Q: What does r2SCAN+rVV10//rev-vdW-DF2 give for the CH$_{3}$C(O)N + O → CH$_{2}$C(O)N + OH reaction with all species adsorbed on Cu(111) (remark: not checked against measurements)?
A: The ΔE$_{r}$ (each adsorbed species calculated separately) is 0.58 eV.

Task: estimate the r²SCAN result for B at a (10-12)[1-210] STGB in hcp Ru (interstitial segregant, 2.92 atoms/nm² of boundary).
Answer: minimum B-Ru distance 2.02 Å, Bader-analysis charge state of the boron solute (negative = electrons gained) -0.09 e and solute-induced expansion normal to the boundary (relative to the clean boundary) 0.18 Å